1. bare Co(0001), ordered monolayer of the sulfonic acid C6H6O3S (R-SO3H → RSO3* + ½ H2, R = phenyl), 3.81 molecules per nm², 2 per cell: optB88-vdW on rev-vdW-DF2 geometries (remark: not checked against measurements; uncertain by about 0.2 μB) spin moment change Δm_s of the FM slab on coating -0.1 μB per molecule
2. adsorbate-free Ni(111) surface, ordered monolayer of C6H6O (R-OH → RO* + ½ H2, R = phenyl), coverage 4.81 molecules nm⁻², 2 per surface cell: rev-vdW-DF2 (remark: not checked against measurements; uncertain by about 0.2 μB) spin moment change Δm_s of the FM slab on coating 0.3 μB per molecule